DFT results

Within r2SCAN molecular dynamics, the recoil ejection of HfCl from the surface of hydroxylated monoclinic HfO2(001), with 7.6 bridging OH per nm², then modified (OH replaced by Cl: 1.9 per nm²) (kick along the outward normal to the group HfCl as a whole, which has 5 Hf-O bonds to the surface and whose Hf lies 2.25 Å below the highest atom, 1.06 nm² cell at 0 K) (remark: not checked against measurements; may be off, as the trajectory didn't conserve energy well) is found to have an outward kinetic energy left to the HfClO(OH) once it has escaped (estimated after a recoil of 20.37 eV) of 2.52 eV.